{"compound": "TaRuSi", "space_group": "Pnma, no. 62", "method": "optB88-vdW", "electronic DOS in a window of about ±0.4 eV centered on the Fermi energy [states/eV per atom]": 0.612}
{"compound": "Ta₂WMoSe₈", "space_group": "P-6m2, no. 187", "system": "Sb dopant on a Se site (site 2 of 4), site fraction 1/32", "method": "rMS-RPBEl", "electronic DOS in a window of about ±0.4 eV centered on the Fermi energy [states/eV per atom]": 0.454}
{"compound": "BaScB₂O₆", "space_group": "R-3, no. 148", "system": "neutral vacancy on the Ba sublattice, 40-atom supercell", "method": "r²SCAN", "electronic DOS in a window of about ±0.4 eV centered on the Fermi energy [states/eV per atom]": 0.506}
{"compound": "Mg₂CoZn₃", "space_group": "R-3m, no. 166", "system": "neutral antisite Mg on the Co sublattice, 24-atom supercell", "method": "r²SCAN", "electronic DOS in a window of about ±0.4 eV centered on the Fermi energy [states/eV per atom]": 0.341, "spin polarization P close to the Fermi level [%]": -36.09, "total spin magnetic moment of the cell [μ_B]": 2.991, "maximum local spin moment [μ_B]": 1.175}
{"compound": "Sc₂Pd₄ZnIn", "space_group": "R-3m, no. 166", "system": "Ag dopant on an In site, site fraction 1/4", "method": "HSE06", "electronic DOS in a window of about ±0.4 eV centered on the Fermi energy [states/eV per atom]": 0.442}
{"compound": "V₂Nb₃Ta₂C₇", "space_group": "R3m, no. 160", "system": "N dopant on a C site (site 5 of 7), 4.76% N doping", "method": "GGA-PBEsol", "electronic DOS in a window of about ±0.4 eV centered on the Fermi energy [states/eV per atom]": 0.425}
{"compound": "SrCu₃", "space_group": "C2/m, no. 12", "system": "neutral interstitial N, 36-atom supercell", "method": "r²SCAN", "electronic DOS in a window of about ±0.4 eV centered on the Fermi energy [states/eV per atom]": 0.409}
{"compound": "IrCo₁₄Ni", "space_group": "P4/mmm, no. 123", "method": "GGA-PBEsol", "electronic DOS in a window of about ±0.4 eV centered on the Fermi energy [states/eV per atom]": 1.221, "spin polarization P close to the Fermi level [%]": -48.27, "maximum local spin moment [μ_B]": 1.768}
{"compound": "W₄Mo₃C₇", "space_group": "P-6m2, no. 187", "system": "Hf dopant on a W site (site 2 of 2), 8.33% Hf doping", "method": "WC", "electronic DOS in a window of about ±0.4 eV centered on the Fermi energy [states/eV per atom]": 0.252}
{"compound": "Ti₁₅FeIn₈N₈", "space_group": "P3m1, no. 156", "method": "GGA-PBEsol", "electronic DOS in a window of about ±0.4 eV centered on the Fermi energy [states/eV per atom]": 0.543, "spin polarization P close to the Fermi level [%]": -5.24, "maximum local spin moment [μ_B]": 2.183}
{"compound": "rock salt CrN", "space_group": "Fm-3m, no. 225", "system": "Pd dopant on a Cr site, site fraction 1/16", "method": "HSE06", "remark": "not the ground state", "electronic DOS in a window of about ±0.4 eV centered on the Fermi energy [states/eV per atom]": 0.041, "spin polarization P close to the Fermi level [%]": 79.72, "maximum local spin moment [μ_B]": 2.720}
{"compound": "fluorite-type PtSn₂", "space_group": "Fm-3m, no. 225", "method": "HSE03", "electronic DOS in a window of about ±0.4 eV centered on the Fermi energy [states/eV per atom]": 0.295}
{"compound": "In3AlN2P2", "space_group": "P3m1", "system": "neutral P vacancy (next to 3 Al and 1 In), 32-atom cell", "method": "TPSS", "electronic DOS in a window of about ±0.4 eV centered on the Fermi energy [states/eV per atom]": 0.140}
{"compound": "Ni₇Li₄Cu", "space_group": "Pm, no. 6", "method": "r²SCAN", "electronic DOS in a window of about ±0.4 eV centered on the Fermi energy [states/eV per atom]": 0.784, "spin polarization P close to the Fermi level [%]": -55.00, "maximum local spin moment [μ_B]": 0.601, "mixing enthalpy with respect to Pmm2 Ni₇Cu₅ and Pmm2 Ni₇Li₅ [meV atom⁻¹]": -13.17}
{"compound": "TaW₂SnS₈", "system": "nanosheet", "method": "WC", "electronic DOS in a window of about ±0.4 eV centered on the Fermi energy [states/eV per atom]": 0.314}
{"compound": "Fe₃Pt₂Ni₃", "space_group": "P4mm, no. 99", "method": "GGA-PBEsol", "electronic DOS in a window of about ±0.4 eV centered on the Fermi energy [states/eV per atom]": 1.018, "spin polarization P close to the Fermi level [%]": -36.35, "maximum local spin moment [μ_B]": 2.884}
{"compound": "Co₄Pt₃Pd", "space_group": "P4/mmm, no. 123", "system": "Ir dopant on a Pt site (site 1 of 2), 16.7% Ir doping", "method": "vdW-DF2", "electronic DOS in a window of about ±0.4 eV centered on the Fermi energy [states/eV per atom]": 1.225, "spin polarization P close to the Fermi level [%]": -48.90, "total spin magnetic moment of the cell [μ_B]": 17.34, "maximum local spin moment [μ_B]": 1.828}
{"compound": "MgScIrPt", "space_group": "P4mm, no. 99", "system": "neutral vacancy on the Ir sublattice, 32-atom supercell", "method": "TM", "electronic DOS in a window of about ±0.4 eV centered on the Fermi energy [states/eV per atom]": 0.309}
{"compound": "In₂Al₂N₃As", "space_group": "Pm, no. 6", "method": "GGA-PBEsol", "electronic DOS in a window of about ±0.4 eV centered on the Fermi energy [states/eV per atom]": 0.135}
{"compound": "Sc₂Ni₄GaGe₃", "space_group": "P-4m2, no. 115", "system": "Cd dopant on a Ga site, site fraction 1/4", "method": "GAM", "electronic DOS in a window of about ±0.4 eV centered on the Fermi energy [states/eV per atom]": 0.656}
{"compound": "YPt₄GaAl₂", "space_group": "R-3m, no. 166", "method": "SCAN+rVV10", "electronic DOS in a window of about ±0.4 eV centered on the Fermi energy [states/eV per atom]": 0.220}
{"compound": "Ta4Nb3C7", "space_group": "R-3m", "system": "Ge substituting for C (site 2 of 4), 14.3% Ge", "method": "GGA-PBEsol", "electronic DOS in a window of about ±0.4 eV centered on the Fermi energy [states/eV per atom]": 0.406}
{"compound": "Ti₆NO", "space_group": "R-3, no. 148", "system": "neutral vacancy on the Ti sublattice, 32-atom supercell", "method": "rMS-RPBEl", "electronic DOS in a window of about ±0.4 eV centered on the Fermi energy [states/eV per atom]": 0.761}
{"compound": "Yb₂PdIr₃", "space_group": "R-3m, no. 166", "method": "HSE06", "electronic DOS in a window of about ±0.4 eV centered on the Fermi energy [states/eV per atom]": 0.393}
{"compound": "Pd₉NiIn₂", "space_group": "P4/mmm, no. 123", "system": "Cu dopant on a Pd site (site 3 of 4), site fraction 1/18", "method": "TM", "electronic DOS in a window of about ±0.4 eV centered on the Fermi energy [states/eV per atom]": 0.897}
{"compound": "Hf₃Ti₂In₃", "space_group": "P6₃/mcm, no. 193", "method": "HSE06", "electronic DOS in a window of about ±0.4 eV centered on the Fermi energy [states/eV per atom]": 0.728}
{"compound": "Pt₃S₂Se₂Te₂", "space_group": "P3m1, no. 156", "system": "neutral antisite Te on the Pt sublattice (next to 3 S and 3 Se), 36-atom supercell", "method": "MGGAC", "electronic DOS in a window of about ±0.4 eV centered on the Fermi energy [states/eV per atom]": 0.244}
{"compound": "Ti₂IrSi₂", "space_group": "C2/m, no. 12", "system": "Mn dopant on an Ir site, site fraction 1/6", "method": "LDA", "electronic DOS in a window of about ±0.4 eV centered on the Fermi energy [states/eV per atom]": 0.670}
{"compound": "TiNb₇Al₄C₄", "space_group": "P3m1, no. 156", "method": "HSE06", "electronic DOS in a window of about ±0.4 eV centered on the Fermi energy [states/eV per atom]": 0.305}
{"compound": "TaRh₇", "space_group": "Fm-3m, no. 225", "system": "neutral antisite Ta on the Rh sublattice (next to 12 Rh), 32-atom supercell", "method": "r2SCAN+D3(BJ)-ATM", "electronic DOS in a window of about ±0.4 eV centered on the Fermi energy [states/eV per atom]": 0.965}
{"compound": "NbWS₃Te", "space_group": "Pmm2, no. 25", "system": "Fe dopant on a W site (6-fold site), 25% Fe doping", "method": "OFR2", "electronic DOS in a window of about ±0.4 eV centered on the Fermi energy [states/eV per atom]": 0.381}
{"compound": "Ti2CoCu3Al2", "space_group": "Pm", "method": "r²SCAN", "electronic DOS in a window of about ±0.4 eV centered on the Fermi energy [states/eV per atom]": 0.643}